When MgPb$_4$Se$_5$ in R3m is calculated with DFT (r2SCAN), the theoretical band gap E$_g$ is 0.88 eV.
When BaCd$_2$Pb$_3$S$_6$ in C2/m is calculated with RS-DDH, the theoretical band gap E$_g$ is 1.69 eV.
When Cd$_4$SSe$_2$Te in Pmm2 is calculated with hybrid DFT (HSE06), the theoretical band gap E$_g$ is 1.38 eV.
When Be$_2$BiGe$_2$Sb$_3$ in C2 (with the lattice vectors of Be$_2$Si$_2$BiSb$_3$) is calculated with hybrid DFT (HSE06), the theoretical band gap E$_g$ is 0.38 eV.
When MgN$_2$Ta in R$\bar{3}$m is calculated with DFT (LDA), the theoretical band gap E$_g$ is 0.00 eV.
When In2GaAl2Sb5 in I-4m2 is calculated with TPSSh, the theoretical band gap E$_g$ is 0.91 eV.
When In2Al2NP3 in Amm2 is calculated with HISS, the theoretical band gap E$_g$ is 0.50 eV.
We ran HISS+SOC on Ir$_2$MgSc$_3$ in P4/mmm and found that its theoretical band gap E$_g$ is 0.00 eV.
When Be$_2$SeTe in I$\bar{4}$2d is calculated with PBE0, the theoretical band gap E$_g$ is 3.62 eV.
We ran DD-RSH-CAM on SiGe3S4Se4 in P1 and found that its theoretical band gap E$_g$ is 3.58 eV.
We ran DD-PBE0 on Ba$_2$O$_5$Sc$_2$ in P4/mmm (under an applied pressure of 3 GPa) and found that its theoretical band gap E$_g$ is 3.63 eV.
When F$_6$K$_2$RuTi in Fm$\bar{3}$m is calculated with PBEsol+SOC (remark: doubtful: the gap is so narrow that the bands may be crossed or inverted), the theoretical band gap E$_g$ is 0.02 eV.